Calculated properties

Task: estimate the RPBE ΔSCF on r²SCAN+rVV10 geometries result for a C atom (in C6H18N3Si; bonded to 3 H and N; C-N 1.48 Å; one of 5 alike) of reacted SiH(NMe2)3 (split into C6H18N3Si (on Ir) and H (on Ir)) on bare Ir(111) (coverage 0.98 per nm²) (remark: not checked against measurements; other products may be lower).
Answer: chemical shift ΔEb of the C 1s core level, vacuum-referenced by adding the adsorbate-free surface's work function, relative to C bound to 3 H and N in an isolated HSi(NMe2)3 molecule -0.26 eV

Q: What does PBEsol ΔSCF on r²SCAN+rVV10 geometries give for a C atom (bonded to 3 H and N; one of 8 alike) of intact adsorbed Hf(NMe2)4 on (1̄11) face of monoclinic-phase HfO₂ hydroxylated to 2.3 terminal and 2.3 bridging OH nm⁻² with 2.3 coadsorbed H₂O nm⁻² (coverage 0.76 per nm²) (remark: not checked against measurements; at best metastable, as a reacted form is lower; a bond of the surface opens)?
A: The core-level shift of C 1s, referenced to C bonded to 3 H and N in isolated Hf(NMe2)4, mean of 8 such atoms is -0.89 eV.

Q: What does PBEsol ΔSCF on HSE06 geometries give for a C atom (bonded to 1 O at 1.47 Å and 3 Si at 1.93 to 1.98 Å; 2.5 Å from the defect's centre; 0.6 Å into the 4H-SiC from the interface at the C face (000-1) of 4H-SiC) at interstitial H (charge +1; 2.3 Å into the 4H-SiC from the interface at the C face (000-1) of 4H-SiC) in a stack of 4H-SiC with a nitrided SiO₂ dielectric on its polar faces (remark: atoms' shifts narrowly missed their lab check; one small model of the interface; not converged with the cell's size)?
A: The C 1s CLS vs. the mean BE inside defect-free 4H-SiC is 2.79 eV and the initial-state part of ΔEB(C 1s) w.r.t. the mean EB of interior sites in 4H-SiC with the defect absent is 2.61 eV.

Task: estimate the r²SCAN ΔSCF on r²SCAN+rVV10 geometries result for a C atom (in C9H21O3Ti; bonded to H, O and 2 C; one of 3 alike) of the adsorbed product of the step Si-H* + Ti(OiPr)4 → Si-Ti(OiPr)3* + iPrOH on H-terminated Si₀.₅Ge₀.₅(100)-(2×1) (one H per dimer atom) (coverage 0.82 per nm²) (remark: not checked against measurements; one random arrangement of the alloy; the product may have lower forms).
Answer: core-level C 1s binding-energy shift (relative to C bonded to H, O and 2 C in gaseous Ti(OiPr)4) -0.40 eV, initial-state part of the C 1s shift (relative to C bonded to H, O and 2 C in gaseous Ti(OiPr)4) 0.84 eV and final-state (screening) part of the C 1s shift (relative to C bonded to H, O and 2 C in gaseous Ti(OiPr)4) -1.24 eV

Q: What does HSE06 ΔSCF on r²SCAN+rVV10 geometries give for a C atom (bonded to H and 2 C, and to Al of the surface; one of 2 alike) of adsorbed HfCp(NMe2)3 (with a ligand detached from its metal) on bare AlN (101̄0) substrate (coverage 0.59 per nm²) (remark: not checked against measurements; partly dissociated, with a bond stretched by over 18%; at best metastable, as a reacted form is lower)?
A: The C 1s binding energy shift relative to C bonded to H, 2 C and Hf in gas-phase HfCp(NMe2)3 is -0.58 eV.

Q: What does HSE06 ΔSCF on r²SCAN+rVV10 geometries give for a C atom (in C2H3O2; bonded to 3 H and C) of reacted acetic acid (split into C2H3O2 (on Al) and H (on O)) on pristine (11̄02) facet of α-phase Al₂O₃ (coverage 0.82 per nm²) (remark: not checked against measurements; other products may be lower)?
A: The C 1s binding energy shift relative to C bonded to 3 H and C in gas-phase AcOH is -0.73 eV.

Task: estimate the PBEsol ΔSCF on r²SCAN+rVV10 geometries result for a C atom (bonded to 2 H, N and C; one of 4 alike) of intact adsorbed Hf(NEtMe)4 on bare Mo(110) slab (coverage 0.65 per nm²) (remark: not checked against measurements).
Answer: core-level C 1s binding-energy shift (relative to C bonded to 2 H, N and C in gaseous Hf(NEtMe)4, after adding the adsorbate-free surface's work function) -0.54 eV

Q: What does PBEsol ΔSCF on r²SCAN+rVV10 geometries give for a C atom (in C9H9O3Ru; bonded to O and Ru, and to Pt of the surface; C-O 1.17 Å, C-Ru 2.18 Å, C-surface Pt 2.02 Å) of the adsorbed product of the step Ru(dmbd)(CO)3 → C9H9O3Ru* + H* (Ru(dmbd)(CO)3 dissociates at a C-H bond of one of the diene's methyls; dmbd = 2,3-dimethylbutadiene) on Pt(111) surface with a 1/4 ML (2×2) oxygen overlayer in fcc hollow sites (coverage 0.94 per nm²) (remark: not checked against measurements; the program warned about the relaxation's electronic state; the product may have lower forms)?
A: The shift in carbon 1s binding energy, after adding the work function of the surface without adsorbates, from that of carbon bonded to oxygen and ruthenium in Ru(dmbd)(CO)₃ vapor is -1.51 eV.

Q: What does r²SCAN ΔSCF on r²SCAN+rVV10 geometries give for a C atom (in C9H24HfN3; bonded to 3 H and N; one of 3 alike) of the adsorbed product of the step O-H* + Hf(NEtMe)4 → O-Hf(NEtMe)3* + HNEtMe on Si(100)-(2×1), with one OH and one H on each dimer, and every OH on the same side of the row (coverage 0.85 per nm²) (remark: not checked against measurements; the surface is metastable, as it has a lower form; the product may have lower forms)?
A: The carbon 1s core-electron binding-energy shift relative to C bonded to 3 H and N in gaseous Hf(NEtMe)4, averaged over 4 such atoms is -0.29 eV, the initial-state term of the C 1s BE shift, ref. C bonded to 3 H and N in gaseous Hf(NEtMe)4 (average of 4 such atoms) is 0.52 eV and the final-state relaxation contribution to the C 1s BE shift with respect to C bonded to 3 H and N in the gas-phase tetrakis(ethylmethylamido)hafnium molecule, averaged over 4 such atoms is -0.81 eV.

Q: What does PBEsol ΔSCF on r²SCAN+rVV10 geometries give for a C atom (in C12H9Co2O6; bonded to O and Co; C-O 1.14 Å, C-Co 1.77 Å; one of 3 alike) of reacted dicobalt hexacarbonyl tert-butylacetylene (split into C12H9Co2O6 (on N and Si) and H (on N)) on adsorbate-free β-Si₃N₄(0001) (coverage 0.67 per nm²) (remark: not checked against measurements; the surface is metastable, as it has a lower form; other products may be lower; less sure, as electrons probably drifted into a level that the hole pulls down)?
A: The core-level C 1s binding-energy shift (relative to C bonded to O and Co in gaseous CCTBA, a mean over 6 such atoms) is -1.16 eV.

Q: What does r²SCAN ΔSCF on r²SCAN+rVV10 geometries give for a C atom (bonded to 3 H and C; one of 3 alike) of intact adsorbed AlEt3 on bare GaN (101̄0) substrate (coverage 1.01 per nm²) (remark: not checked against measurements; at best metastable, as a reacted form is lower)?
A: The carbon 1s core-electron binding energy shift (ΔCEBE) relative to the C site bonded to 3 H and one C in gaseous Al(C2H5)3 is -0.44 eV, the ΔEIS(C 1s) vs. C bonded to 3 H and C in gaseous AlEt3 is 1.24 eV and the final-state component of the C 1s core-level shift (CLS) vs. C bonded to 3 H and C in gas-phase triethylaluminum is -1.68 eV.

Task: estimate the PBEsol ΔSCF on r²SCAN+rVV10 geometries result for a C atom (bonded to 2 H, N and C; one of 4 alike) of intact adsorbed SiH2(NEt2)2 on H/Ru(0001) (1 ML, fcc hollow) (coverage 0.63 per nm²) (remark: not checked against measurements; at best metastable, as a reacted form is lower).
Answer: core-level C 1s binding-energy shift (relative to C bonded to 2 H, N and C in gaseous SiH2(NEt2)2, after adding the adsorbate-free surface's work function) -0.67 eV

Q: What does r²SCAN ΔSCF on r²SCAN+rVV10 geometries give for a C atom (in C8H17CoN2; bonded to 3 H and C; C-C 1.50 Å) of the adsorbed product of the step O-H* + Co(iPr-amd)2 → O-Co(iPr-amd)* + HiPr-amd (iPr-amd = N,N'-diisopropylacetamidinato) on α-cristobalite SiO2(101) with 4.9 single silanols per nm² (coverage 0.61 per nm²) (remark: not checked against measurements; the product may have lower forms)?
A: The ΔBE(C 1s) vs. gas-phase CH₄ (reference C bonded to 4 H) is 0.08 eV, the initial-state term of ΔEB(C 1s) relative to C attached to 4 H in CH₄ gas is 1.49 eV and the final-state effect on the C 1s core-electron binding energy shift from C bonded to 4 H in gaseous CH₄ is -1.41 eV.

Q: What does r²SCAN ΔSCF on r²SCAN+rVV10 geometries give for a C atom (in C2H4; bonded to 3 H and C) of reacted GaEt3 (split into C2H5Ga (on Ta), C2H5 (on Ta), C2H4 (on Ta) and H (on Ta)) on bare Ta(110) slab (coverage 0.81 per nm²) (remark: not checked against measurements; other products may be lower)?
A: The C 1s core-level shift vs. C bonded to 3 H and C in gaseous TEGa (adsorbate-free surface work function added) is -0.42 eV, the initial-state part of the C 1s shift (relative to C bonded to 3 H and C in gaseous GaEt3, after adding the adsorbate-free surface's work function) is 2.37 eV and the final-state (screening) part of the C 1s shift (relative to C bonded to 3 H and C in gaseous GaEt3, after adding the adsorbate-free surface's work function) is -2.79 eV.

Q: What does r²SCAN ΔSCF on r²SCAN+rVV10 geometries give for a C atom (in C12H10Co2O6; bonded to H, C and 2 Co) of reacted dicobalt hexacarbonyl tert-butylacetylene (rearranged) on bare Al(111) slab (coverage 0.91 per nm²) (remark: not checked against measurements; other products may be lower; a charge-transfer final state, so the main line may lie higher)?
A: The core-level C 1s binding-energy shift (relative to C bonded to H, C and 2 Co in gaseous CCTBA, after adding the adsorbate-free surface's work function) is -2.08 eV and the final-state (screening) part of the C 1s shift (relative to C bonded to H, C and 2 Co in gaseous CCTBA, after adding the adsorbate-free surface's work function) is -1.85 eV.

Task: estimate the PBEsol ΔSCF on r²SCAN+rVV10 geometries result for a C atom (in C8H19N2Ta; bonded to N and 3 C) of the adsorbed product of the step O-H* + O-Ta(NtBu)(NEt2)2* → (O)2Ta(NtBu)(NEt2)* + HNEt2 (earlier: Ta(NtBu)(NEt2)3 binds at O-H and loses NEt2 as HNEt2) on amorphous Ta2O5 with 4.7 OH per nm² (coverage 0.79 per nm²) (remark: not checked against measurements; one small patch, and a learned potential made the glass; the surface is metastable, as it has a lower form; the product may have lower forms).
Answer: core-level C 1s binding-energy shift (relative to C bonded to N and 3 C in gaseous Ta(NtBu)(NEt2)3) -0.70 eV

Q: What does r²SCAN ΔSCF on r²SCAN+rVV10 geometries give for a C atom (in C4H10AlO; bonded to H, O and 2 C) of the adsorbed product of the step AlMe2(OiPr) → AlMe(OiPr)* + Me* on bare Cu(111) (coverage 1.14 per nm²) (remark: not checked against measurements; the product may have lower forms)?
A: The core-level C 1s binding-energy shift (relative to C bonded to H, O and 2 C in gaseous AlMe2(OiPr), after adding the adsorbate-free surface's work function) is -0.66 eV, the initial-state part of the C 1s shift (relative to C bonded to H, O and 2 C in gaseous AlMe2(OiPr), after adding the adsorbate-free surface's work function) is 1.21 eV and the final-state (screening) part of the C 1s shift (relative to C bonded to H, O and 2 C in gaseous AlMe2(OiPr), after adding the adsorbate-free surface's work function) is -1.87 eV.

Task: estimate the HSE06 ΔSCF on r²SCAN+rVV10 geometries result for a C atom (in C2H6GaO; bonded to 2 H, C and Ga) of the adsorbed product of the step O-GaEt2* + H2O → O-GaEt(OH)* + C2H6 (earlier: GaEt3 binds at O-H and loses Et as C2H6) on hydroxyl-terminated bixbyite In₂O₃(111) with 3.4 bridging OH groups per square nanometer (coverage 0.56 per nm²) (remark: not checked against measurements; the product may have lower forms).
Answer: C 1s XPS binding-energy shift relative to C bonded to 2 H, C and Ga in gas-phase TEG -1.07 eV

Q: What does r²SCAN ΔSCF on r²SCAN+rVV10 geometries give for a C atom (in C5H5Mg; bonded to H, 2 C and Mg; one of 5 alike) of the adsorbed product of the step O-H* + MgCp2 → O-Mg(C5H5)* + CpH on hydroxylated wurtzite ZnO(101̄0) with 3.0 on-top OH, 3.0 μ-OH and 3.0 H₂O per square nanometre (coverage 0.75 per nm²) (remark: not checked against measurements; the product may have lower forms)?
A: The shift in carbon 1s binding energy from that of carbon bonded to H, 2 C and Mg in gaseous bis(cyclopentadienyl)magnesium is -1.70 eV, the initial-state component of the C 1s core-level binding energy shift, referenced to C bonded to H, 2 C and Mg in isolated gas-phase MgCp2 is -0.69 eV and the ΔEFS(C 1s) relative to C bonded to H, 2 C and Mg in gaseous Mg(C5H5)2 is -1.01 eV.

Q: What does r²SCAN ΔSCF on r²SCAN+rVV10 geometries give for a C atom (bonded to 3 F and C) of intact adsorbed CF3COOH on bare Ge(100) in the p(2×2) buckled-dimer reconstruction (coverage 0.78 per nm²) (remark: not checked against measurements; less sure, as electrons probably drifted into a level that the hole pulls down)?
A: The C 1s binding energy shift relative to C bonded to 3 F and C in gas-phase CF₃COOH is -2.93 eV and the ΔBE_final-state(C 1s) vs. C bonded to 3 F and C in CF₃COOH(g) is -2.03 eV.

Q: What does PBEsol ΔSCF on r²SCAN+rVV10 geometries give for a C atom (bonded to 3 F and C; one of 2 alike) of intact adsorbed hexafluoroacetylacetone (enol) on (111) face of TiN with a full O adlayer, one-third H-capped, occupying the positions of the missing next N layer (coverage 1.08 per nm²) (remark: not checked against measurements; an idealized termination; a bond of the surface opens)?
A: The core-level C 1s binding-energy shift (relative to C bonded to 3 F and C in gaseous Hhfac, a mean over 2 such atoms, after adding the adsorbate-free surface's work function) is -3.54 eV.

Task: estimate the PBEsol ΔSCF on r²SCAN+rVV10 geometries result for a C atom (in C6H15O3Ti; bonded to 2 H, O and C; one of 3 alike) of the adsorbed product of the step O-H* + Ti(OEt)4 → O-Ti(OEt)3* + EtOH on hydroxylated anatase TiO2(001), with 4.7 terminal OH per nm² (coverage 0.78 per nm²) (remark: not checked against measurements; the real surface's full reconstruction is left out; the product may have lower forms).
Answer: core-level C 1s binding-energy shift (relative to C bonded to 2 H, O and C in gaseous Ti(OEt)4) -0.02 eV

Q: What does r²SCAN ΔSCF give for a F interstitial next to a vanadium atom occupying a Si lattice site in 4H-carborundum (4H polytype, charge 0, on the Si site with 4 C at 1.89 to 1.90 Å, atom: C with 3 Si at 1.86 to 1.93 Å, 1 V at 1.97 Å and 1 F at 2.28 Å, 2.0 Å from the defect) (remark: such values missed their lab check)?
A: The C 1s XPS chemical shift vs. the equivalent site in the defect-free crystal is -0.06 eV, the C 1s core-level binding energy shift relative to the average over C sites in the perfect crystal is -0.08 eV, the initial-state component of the carbon 1s XPS chemical shift, referenced to the same crystallographic site in the defect-free host is 0.31 eV and the screening contribution to the C 1s binding-energy shift with respect to the corresponding site in the pristine crystal is -0.37 eV.

Q: What does PBEsol ΔSCF on r²SCAN+rVV10 geometries give for a C atom (in a molecule with no bond to the surface; bonded to 3 H and C; one of 4 alike) of intact adsorbed SiH3(NiPr2) on non-crystalline InGaZnO₄ carrying 6.9 OH per nm² of surface (coverage 0.86 per nm²) (remark: not checked against measurements; one small patch, and a learned potential made the glass; the surface is metastable, as it has a lower form)?
A: The C 1s binding energy shift relative to C bonded to 3 H and C in gas-phase SiH₃(NiPr₂) is -0.73 eV.

Task: estimate the PBEsol ΔSCF on r²SCAN+rVV10 geometries result for a C atom (in C2H5S; bonded to 2 H, C and S) of reacted EtSH (split into C2H5S (on Y) and H (on O)) on hydroxylated bixbyite Y2O3(111), with 3.1 bridging OH per nm² (coverage 0.52 per nm²) (remark: not checked against measurements; other products may be lower).
Answer: C 1s BE shift from C bonded to 2 H, C and S in gaseous EtSH -2.27 eV